First-principles data

[r²SCAN] orthorhombic calcium sulfate (CaSO4) (space group Fmm2), gap: HSE06, wavelength: 589, thickness: 500: computed Kane energy of the transition across the least direct gap = 0.01 eV
[r2SCAN+rVV10] LiSrLaF6 (space group P3): computed band gap = 7.32 eV
[PBE] tetragonal barium iodide (BaI2) (space group P4_2/mnm): formation energy = -1.79 eV per atom; vs measured: BaI2 (Pnma): formation enthalpy -602 kJ/mol (298 K)
[r²SCAN] rhombohedral potassium thallium chromium chloride KTl2CrCl6 (space group R-3): volume = 28.6 Å³ per atom
[r2SCAN+rVV10] trigonal Li2GeC3I4 (space group P-3m1): formation energy = -0.61 eV per atom
[r²SCAN] LaIrC (space group P42/mmc): magnetic moment = 0.00 μB per atom
[r2SCAN+rVV10] orthorhombic strontium sulfate (SrSO4) (space group Cmcm): density = 3.56 g/cm³, energy above competing phases = 22 meV/atom, cohesive energy = 5.20 eV/atom; vs measured: SrSO4 (celestite, Pnma): density 4 g/cm³ (specific gravity, rounded)
[HSE06] rhombohedral lithium terbium oxide LiTbO2 (space group R-3m) (remark: 4f levels left out): computed least direct gap = 6.41 eV